Computed values

| compound | case | method | remark | result |
|---|---|---|---|---|
| amorphous In-Ga mixed oxide with a molar In-to-Ga ratio of 1:5 | In atom (bonded to 5 O; 2.90 Å from the defect) at interstitial H (charge -1; as H on metal; nearest metals Ga at 1.6 Å, Ga at 2.1 Å, In at 2.9 Å, Ga at 3.0 Å and Ga at 3.0 Å) | DFT-r2SCAN | not checked against measurements; a learned potential made the glass; usually not the lowest form at this charge; without the cell's charged background, about 0.2 eV higher per unit of positive charge; with the core hole its sign may differ | ΔEB(In 1s, initial state) with respect to the pristine-film In average 0.54 eV; initial-state contribution to the In 1s binding energy shift, referenced to the same atom with no defect present -0.02 eV |
| ligand-exchange pathway from Hf(CH₃)Cl₃ + Al(CH₃)₃ to Hf(CH₃)₂Cl₂ + Al(CH₃)₂Cl in the gas phase | - | ωB97X-D3(BJ) | - | length of the newly formed Hf–C bond in the first product 2.19 Å; Mayer bond order between the newly bonded Hf and C atoms in the first product 1.06; partial atomic charge (Hirshfeld) on Hf in product 1 0.72 e; length of the newly formed Al–Cl bond in the second product 2.11 Å; Mayer's bond order for the new aluminum-chlorine bond in the second-listed product 1.14; Hirshfeld atomic charge of Al in the second reaction product 0.58 e |